DFT results

| compound | symmetry | case | functional | volume [Å³/atom] |
|---|---|---|---|---|
| FeNi5Pd2 | I4/mmm | at 1.5 gigapascals | EAM (force field) | 12.0 |
| CuMg3RhY3Zn | P-6 | - | PET-OMat-S (machine-learned potential) | 21.8 |